The reaction P-O + HBr → P-Br + H-O of one molecule with one P-O bond in B- and P-doped silica glass with B:P:Si = 3:2:14 (simulated as Si28B6P4O75) (one typical 1.56 Å bond, attacked P coordination: 4 O, leaving O coordination: 1 P + 1 Si, angle at leaving O: 143°, molecule adjacent, before reaction) was studied in r2SCAN+rVV10 (remark: the glass is a bond-switching model), where its Bader charge on the attacked P atom equals 3.77 e, its partial charge (Bader) on the leaving O equals -1.61 e, its Bader charge of the molecule-derived Br equals -0.20 e and its Bader charge on the transferred H atom equals 0.22 e.